DFT results

When a (100)-oriented LuNi2B2C surface (I4/mmm) (6.9 Å slab) is calculated with PBE, the WF is 4.17 eV.
When Si3GeCSn (Cm) is calculated with PET-OMat-S (machine-learned potential), the bulk modulus B0 is 83 GPa.